formula & symmetry & system & theory & result \\
\hline
Ag2 Cl3 Cs1 & Immm & at the lattice parameters of RbAg2Cl3 & PBEsol & lowest optical phonon at the zone centre (negative if imaginary) 28.27 cm⁻¹; mean electronic relative permittivity 3.968; long-wavelength refractive index (mean over directions) 1.992 \\
Hf2 N1 Zn1 & P63/mmc & - & PBEsol & lowest optical phonon at the zone centre (negative if imaginary) 47.76 cm⁻¹ \\
Hf4Au4InGa3 & P-43m & - & PBEsol & lowest optical phonon at the zone centre (negative if imaginary) 80.83 cm⁻¹ \\
KLi2F3 & I4/mmm & - & r2SCAN+D3(BJ) & lowest optical phonon at the zone centre (negative if imaginary) 112.6 cm⁻¹; mean electronic relative permittivity 1.998; long-wavelength refractive index (mean over directions) 1.414; birefringence (extraordinary less ordinary index) 0.001 \\
disilver trioxide & Fdd2 & under biaxial strain of -1% in the (100) plane & r2SCAN & lowest optical phonon at the zone centre (negative if imaginary) 108.0 cm⁻¹ \\
Au1 Co1 Se2 & P63/mmc & - & r2SCAN & lowest optical phonon at the zone centre (negative if imaginary) 26.02 cm⁻¹ \\
Cu3 Zr2 & P4/nmm & - & PBEsol & lowest optical phonon at the zone centre (negative if imaginary) 59.58 cm⁻¹ \\
Ag2 Se2 Sr1 & P-3m1 & - & HSE06 & lowest optical phonon at the zone centre (negative if imaginary) 52.54 cm⁻¹ \\